crystal; space group; case; functional; remark; result
ordered Hf0.75Zr0.25O2; #38; uniaxial [001] strain of -0.5%; DFT (PBE); -; "longest distance from O to its first shell of neighbours 2.081 Å; mean transverse strain 0.049 %"
ordered Sn0.25Ge0.5Si0.25O2; #47; (001)-plane biaxial strain: +0.75%; DFT (PBE); -; "longest distance from O to its first shell of neighbours 2.003 Å; strain normal to the (001) plane -0.173 %"
GeSi3O8; C2/m; -0.5% biaxial strain in the (001) plane; DFT (PBEsol); -; "longest distance from O to its first shell of neighbours 1.901 Å; strain normal to the (001) plane 0.506 %"
Ga4O8Sn; #12; (100)-plane biaxial strain: +1.5%; DFT (PBE); -; "longest distance from O to its first shell of neighbours 2.139 Å; strain normal to the (100) plane -1.771 %"
LuO4Ta; #13; uniaxial [100] strain of +1.5%; DFT (PBE); doubtful: this method may have relaxed the cell to another structure than the given one; longest distance from O to its first shell of neighbours 2.197 Å
IrMoO5; #38; (001)-plane biaxial strain: +2.4%; DFT (r2SCAN); -; "longest distance from O to its first shell of neighbours 2.048 Å; strain normal to the (001) plane -0.959 %"
Ta2O5; Cmmm; -; DFT (PBEsol); -; longest distance from O to its first shell of neighbours 2.193 Å
AlLiO8W2; #3; (100)-plane biaxial strain: -2.25%; DFT (PBE); -; "longest distance from O to its first shell of neighbours 2.064 Å; strain normal to the (100) plane 1.668 %"
LiFeP2O7; P21; +1.5% biaxial strain in the (001) plane; DFT (PBEsol); -; "longest distance from O to its first shell of neighbours 1.616 Å; strain normal to the (001) plane -0.881 %"
HfO8Sn3; #47; external pressure of 4.5 GPa; DFT (PBEsol); -; "longest distance from O to its first shell of neighbours 2.197 Å; change in volume -1.897 %"
NbO6ScSr2; #38; (010)-plane biaxial strain: +1.5%; DFT (PBEsol); -; "longest distance from O to its first shell of neighbours 2.176 Å; strain normal to the (010) plane -0.947 %"
O3VY; #74; uniaxial [010] strain of +1%; DFT (PBEsol); -; "longest distance from O to its first shell of neighbours 2.197 Å; mean transverse strain -0.257 %"
Ir2O7Sr3; #68; uniaxial [100] strain of +2%; DFT (r2SCAN); -; "longest distance from O to its first shell of neighbours 2.027 Å; mean transverse strain -0.688 %"
CdO6Zn5; #8; uniaxial [001] strain of +0.8%; DFT (PBEsol); -; "longest distance from O to its first shell of neighbours 2.175 Å; mean transverse strain -0.320 %"
HfNb2O8V; #65; uniaxial [001] strain of +0.8%; DFT (PBEsol); -; "longest distance from O to its first shell of neighbours 2.072 Å; mean transverse strain -0.263 %"
Sr2PtO2S2; Imm2; -0.5% uniaxial strain along [001]; DFT (PBE); -; "longest distance from O to its first shell of neighbours 2.107 Å; mean transverse strain 0.109 %"
Ge2O8SiW; #71; (001)-plane biaxial strain: +1.2%; DFT (PBE); -; "longest distance from O to its first shell of neighbours 2.034 Å; strain normal to the (001) plane -0.375 %"
LaNbO6Sr2; #25; (001)-plane biaxial strain: +3%; DFT (PBEsol); -; "longest distance from O to its first shell of neighbours 2.380 Å; strain normal to the (001) plane -4.438 %"
AlGaInO6Sc; #8; uniaxial [010] strain of +3%; DFT (PBEsol); -; "longest distance from O to its first shell of neighbours 2.107 Å; mean transverse strain -0.685 %"
ordered Ta0.25Nb0.75O2; #47; -; DFT (PBE); -; longest distance from O to its first shell of neighbours 2.093 Å
ordered Sn0.25Ge0.25Si0.5O2; #47; uniaxial [010] strain of +0.8%; DFT (PBEsol); -; "longest distance from O to its first shell of neighbours 2.211 Å; mean transverse strain -0.066 %"
I2O6Zn; #4; (001)-plane biaxial strain: -0.75%; DFT (r2SCAN); -; "longest distance from O to its first shell of neighbours 2.096 Å; strain normal to the (001) plane 0.537 %"
Nb2O5; Pmmn; -; DFT (PBE); -; longest distance from O to its first shell of neighbours 2.224 Å
ordered W0.5Mo0.5O3; #65; external pressure of 5 GPa; DFT (r2SCAN); -; "longest distance from O to its first shell of neighbours 1.895 Å; change in volume -2.590 %"